DFT results

crystal	symmetry	functional	result
Eu3As2S8	R-3c	r2SCAN+rVV10 shifted to the HSE06 gap	refractive index in the long-wavelength limit 2.65; ion-clamped dielectric constant 7.00; n(589 nm) 1.58; Δn (long-wavelength limit) 0.027; optical anisotropy Δn (589 nm) 0.001; photon energy hν at the 1 per micron onset of direct absorption 1.63 eV
copper(II) molybdate	No. 14	r2SCAN shifted to the HSE06 gap	refractive index in the long-wavelength limit 2.10; ion-clamped dielectric constant 4.40; n(589 nm) 2.16; Δn (long-wavelength limit) 0.113; optical anisotropy Δn (589 nm) 0.134; Abbe no. 24
ReTcS₄	No. 2	r2SCAN+rVV10 shifted to the HSE06 gap	refractive index in the long-wavelength limit 3.48; ion-clamped dielectric constant 12.1; n(589 nm) 4.34; Δn (long-wavelength limit) 0.916; optical anisotropy Δn (589 nm) 2.016; photon energy hν at the 1 per micron onset of direct absorption 1.61 eV
K₃TlCl₆	No. 14	r2SCAN+rVV10 shifted to the HSE06 gap	refractive index in the long-wavelength limit 1.71; ion-clamped dielectric constant 2.92; n(589 nm) 1.75; Δn (long-wavelength limit) 0.002; optical anisotropy Δn (589 nm) 0.003; Abbe no. 24
C₁₄H₁₃Cl₂NO₃	No. 2	r2SCAN+rVV10 shifted to the HSE06 gap	refractive index in the long-wavelength limit 1.76; ion-clamped dielectric constant 3.11; n(589 nm) 1.82; Δn (long-wavelength limit) 0.327; optical anisotropy Δn (589 nm) 0.385; Abbe no. 16
C6H16N2O6P2Pb	C2/c	r2SCAN+rVV10 shifted to the HSE06 gap	refractive index in the long-wavelength limit 1.70; ion-clamped dielectric constant 2.89; n(589 nm) 1.72; Δn (long-wavelength limit) 0.036; optical anisotropy Δn (589 nm) 0.038; Abbe no. 44
K2LaPuO6	Fm-3m	r2SCAN shifted to the HSE06 gap	refractive index in the long-wavelength limit 2.09; ion-clamped dielectric constant 4.35; n(589 nm) 2.19; Abbe no. 13; photon energy hν at the 1 per micron onset of direct absorption 3.44 eV; calculated absorption threshold measured from the band-gap energy 0.10 eV
SrAg2Te2	P-3m1	r2SCAN+rVV10 shifted to the HSE06 gap	refractive index in the long-wavelength limit 2.76; ion-clamped dielectric constant 7.61; n(589 nm) 3.14; Δn (long-wavelength limit) 0.009; optical anisotropy Δn (589 nm) 0.065; photon energy hν at the 1 per micron onset of direct absorption 1.86 eV
Rb₂PdS₂	No. 71	r2SCAN+rVV10 shifted to the HSE06 gap	refractive index in the long-wavelength limit 2.25; ion-clamped dielectric constant 5.08; n(589 nm) 2.42; Δn (long-wavelength limit) 0.597; optical anisotropy Δn (589 nm) 0.806; photon energy hν at the 1 per micron onset of direct absorption 2.92 eV
Cd₂AsCl	No. 51	r2SCAN+rVV10 shifted to the HSE06 gap	refractive index in the long-wavelength limit 2.44; ion-clamped dielectric constant 5.96; n(589 nm) 2.78; Δn (long-wavelength limit) 0.142; optical anisotropy Δn (589 nm) 0.345; photon energy hν at the 1 per micron onset of direct absorption 2.17 eV
C₁₂H₁₅N₃S₂	No. 9	r2SCAN+rVV10 shifted to the HSE06 gap	refractive index in the long-wavelength limit 1.83; ion-clamped dielectric constant 3.33; n(589 nm) 1.89; Δn (long-wavelength limit) 0.248; optical anisotropy Δn (589 nm) 0.314; Abbe no. 14
Fr2KH3	Immm	r2SCAN+rVV10 shifted to the HSE06 gap	refractive index in the long-wavelength limit 1.76; ion-clamped dielectric constant 3.10; n(589 nm) 1.83; Δn (long-wavelength limit) 0.012; optical anisotropy Δn (589 nm) 0.016; Abbe no. 12
H₅BNCl	No. 36	r2SCAN+rVV10 shifted to the HSE06 gap	refractive index in the long-wavelength limit 1.61; ion-clamped dielectric constant 2.58; n(589 nm) 1.62; Δn (long-wavelength limit) 0.042; optical anisotropy Δn (589 nm) 0.044; Abbe no. 59
LiScCr₂O₈	No. 119	r2SCAN shifted to the HSE06 gap	refractive index in the long-wavelength limit 2.25; ion-clamped dielectric constant 5.08; n(589 nm) 2.37; Δn (long-wavelength limit) 0.134; optical anisotropy Δn (589 nm) 0.140; Abbe no. 14
CdPuO₂(TeO₃)₂	No. 12	r2SCAN+rVV10 shifted to the HSE06 gap	refractive index in the long-wavelength limit 2.05; ion-clamped dielectric constant 4.21; n(589 nm) 2.12; Δn (long-wavelength limit) 0.228; optical anisotropy Δn (589 nm) 0.230; Abbe no. 18
GdAgS₂	No. 92	r2SCAN shifted to the HSE06 gap	refractive index in the long-wavelength limit 2.50; ion-clamped dielectric constant 6.23; n(589 nm) 2.67; Δn (long-wavelength limit) 0.041; optical anisotropy Δn (589 nm) 0.049; Abbe no. 10